Simulation summary

Compound, Space group, Case, Theory, Remark, Result
"hydroxylated monoclinic (-111) HfO2 with surface densities of 2.3 × 10¹⁴ cm⁻² terminal OH, 2.3 × 10¹⁴ cm⁻² bridging OH and 2.3 × 10¹⁴ cm⁻² H2O", -, "Sn atom (in C6H18N3Sn; bonded to 3 N, and to 3 O of the surface) of the adsorbed product of the step O-H* + Sn(NMe2)4 → O-Sn(NMe2)3* + HNMe2, θ = 0.76 nm⁻²", HSE06 ΔSCF on r2SCAN+rVV10 geometries, "its lab check passed, but had no case like this; its calibration, in a metal, may not carry over; the product may have lower forms", "Sn 3d5/2 binding energy (referenced to the vacuum level of the adsorbate-free surface, calibrated to one measured line) 491.21 eV"
the aqueous equilibrium [Mn(H2O)6]³⁺ + C2H6O7P2²⁻ ⇌ [Mn(C2H6O7P2)(H2O)4]⁺ + 2 H2O, -, "ligand, in any protonation state: 1-hydroxyethane-1,1-diphosphonate", PBE0-D3(BJ)/SMD//B3LYP-D4 with no outer waters, the same calculation in ωB97M-V/SMD missed its lab check; the method's mean absolute error on like measurements is 10.0 log units, log stability constant (log₁₀ K) at 25 °C 31.5
Al3Sc, Pm-3m, "randomly distributed substitutional Ga on Al sites, defect-to-lattice-site ratio 25.0:100, corresponding to 33% of the aluminum positions", r2SCAN on PBEsol geometries, -, Fermi-level DOS per atom 0.32 states/(eV atom)
Si(CH3)3(OC(CH3)(CHC(CH3)(O)))* dissociation to CH3* + Si(CH3)2(OC(CH3)(CHC(CH3)(O)))* on the (0001) facet of cobalt, -, -, harmonic transition-state theory on r2SCAN+rVV10//rev-vdW-DF2, the same calculation in rev-vdW-DF2 missed its lab check on barriers; its magnetic state may differ from rev-vdW-DF2's; DFT didn't follow the whole path, "log10 of the reverse rate coefficient in s⁻¹ per surface site at 300 °C, for unit coverages of the reacting species -1.0"
gaseous Zr(vinyl)Cl3, -, name: trichloro(vinyl)zirconium, binary-encounter-Bethe (BEB) theory on G0W0 levels//ωB97X-D3(BJ), not checked against measurements, total ionization cross section at an incident electron energy of 12 eV 0.252 Å²; total ionization cross section at an incident electron energy of 15 eV 2.95 Å²; total ionization cross section at an incident electron energy of 20 eV 7.72 Å²; total ionization cross section at an incident electron energy of 30 eV 14.0 Å²; total ionization cross section at an incident electron energy of 50 eV 18.7 Å²; total ionization cross section at an incident electron energy of 70 eV 19.5 Å²
Si, -, "substitutional Se paired with substitutional Pt, charge +1, spin 1/2, about C1 symmetry, nucleus: Si with 4 Si at 2.35 to 2.36 Å, 5.93 Å from the atom with the most spin", DD-PBE0 on HSE06 geometries, sensitive to the k-mesh, ∫(ρ↑ − ρ↓) dV over the atom's Voronoi cell 0.035 electrons
ScAl, Pm-3m, "free-standing 3.02 nm thick (111) film, 31 atomic layers, both faces Al-terminated", RPBE on rescaled r2SCAN geometries, -, Fermi-level DOS per atom 0.471 states/(eV atom)
abstraction reaction SiH2I2 + Br → SiHI2 + HBr in the gas phase, -, -, PBE0-D3(BJ)//ωB97X-D3(BJ), -, enthalpy change of the reaction at 298 K -13.3 kJ/mol
amorphous oxide of In and Ga in the atomic ratio 1:5, -, "Ga atom (bonded to 5 O; to 6 O without the defect; 2.85 Å from the defect) at an O vacancy holding two H (charge +2; as one H on metal and a hydroxyl; the missing O was bonded to 1 In and 2 Ga; nearest metals Ga at 1.8 Å, Ga at 1.9 Å, In at 2.3 Å, Ga at 3.1 Å and Ga at 3.3 Å)", r2SCAN meta-GGA, such values missed their lab check; a learned potential made the glass, ⁷¹Ga quadrupolar coupling constant C_Q 30.6 MHz; EFG asymmetry parameter η 0.65
clean Cu(111), -, "band of the antisymmetric deformation of CH3 bonded to Si (mixed with the antisymmetric deformation of CH3 bonded to N; umbrella of CH3 bonded to N; 7 modes per cell) at the reacting site after the step SiMe3(NMe2) → SiMe3* + NMe2*, cell area 0.9 nm²", DFT (PBEsol), not checked against measurements; the product may have lower forms, surface-normal component of the infrared intensity per cell 1.4 km/mol
"Si0.5Ge0.5(100)-(2×1), with one H on each dimer atom", -, "reaction Si-H* + Si2Cl6 → Si-Si(SiCl3)Cl2* + HCl (ligand exchange on a hydrogen-ended surface; SiCl3 = trichlorosilyl), 1.22 nm² cell", transition-state theory on r2SCAN+rVV10, not checked against measurements; one random arrangement of the alloy, "log₁₀ of the first-order rate constant for reaction from the adsorbed state, in s⁻¹, at 300 °C -2.6; log₁₀ of the first-order rate constant for reaction from the adsorbed state, in s⁻¹, at 400 °C -0.2"
GaN, -, "substitutional Zn on the Ga site paired with substitutional Cd on the Ga site, spin magnetic moments of 1 and 0 μB in charge states -1 and -2, respectively, metastable in charge state -2", r2SCAN meta-GGA, the pair isn't bound at some charges; such values missed their lab check, photoluminescence linewidth at 0 K for recombination of a conduction-band electron with the defect in charge state -1 0.34 eV; emission bandwidth at 0 K for hole capture by a center of charge -2 0.31 eV